Simulation summary

crystal, space group, functional, softest optical mode frequency at q = 0 (negative if unstable) [1/cm], direction-averaged optical dielectric constant, mean long-wavelength refractive index, refractive index difference ne − no
Na3NbSe4, I-43m, DFT (r2SCAN), 61.45, 5.598, 2.366, 0.000